crystal & space group & system & functional & remark & effective mass of electrons [m_e] \\
\hline
rhombohedral tetraaluminium tricarbide & R-3m & +3.38% shear, axes [0001] and [11-20] & HSE06 & - & 0.36 \\
barium nickel fluoride (Ba$_2$NiF$_6$) & P-3m1 & - & HSE06 & - & 4.03 \\
HgBe$_3$S$_3$Te & P3m1 & - & r2SCAN & - & 0.30 \\
PNO$_2$Br$_6$ & C2/m & - & r²SCAN+D3(BJ) & doubtful & 7.00 \\
C$_{20}$H$_{28}$S$_4$ & P-1 & - & rVV10 & doubtful: the cell isn't fully relaxed & 1.40 \\
A-type Y2O3 & P-3m1 & - & HSE06 & - & 0.75 \\
ordered Ga$_{0.2}$Al$_{0.8}$As & I-4m2 & under uniaxial strain of +2% in the [110] direction & HSE06 & doubtful & 0.32 \\
CaBi2TiO6 & P-6m2 & - & PBEsol & doubtful: the gap is so narrow that the bands may be inverted & 0.86 \\
magnesium titanium tin oxide (Mg$_4$TiSnO$_8$) & P-1 & ε$_{biax}$ = -1% in the (001) plane & PBEsol & - & 0.92 \\
cadmium lead selenide (Cd$_3$Pb$_2$Se$_5$) & Imm2 & - & r2SCAN & - & 0.58 \\
RaMnTeO$_6$ & P312 & at 6 gigapascals & PBEsol & - & 0.87 \\
B3 beryllium monosulfide & - & ε$_{biax}$ = +1.5% in the (111) plane & optPBE-vdW & - & 0.39 \\